Simulation summary

SiO2 on 4H-SiC(0001) and (000-1) (model 4), added F atom (bonded to 1 C at 1.39 Å; 0.4 Å into the amorphous SiO2 from the interface at the Si face (0001) of 4H-SiC) at a regular C-C bond with added 2 F (charge 0; 0.4 Å into the 4H-SiC from the interface at the Si face (0001) of 4H-SiC) in a stack
functional: PBEsol ΔSCF on HSE06 geometries
remark: atoms' shifts narrowly missed their lab check; one small model of the interface; a bond of the stack has broken; the named bond stays whole, and another breaks
F 1s CEBE (zero at EV of 4H-SiC, scale calibrated to one measured line): 684.48 eV